compound; symmetry; theory; formation energy [eV/atom]; expt.
HoMo2SbO9; C2/c; DFT (r2SCAN); -2.40; -
TlAgCd2Se4; I-42m; DFT (r2SCAN); -0.50; -
TiRe; Pm3̄m; DFT (r2SCAN); -0.43; -
AlV2Se4; P21/m; r²SCAN+rVV10; -1.01; -
Cu₂₄Al₇As; Pm3̄m; DFT (r2SCAN); -0.15; -
TiPt5Si; Cm; DFT (r2SCAN); -0.69; -
BiTaO₄; Pnna; DFT (r2SCAN); -2.43; -
GeS; P4̄2₁m; DFT (r2SCAN); -0.20; GeS (orthorhombic, Pnma): formation enthalpy -69 kJ/mol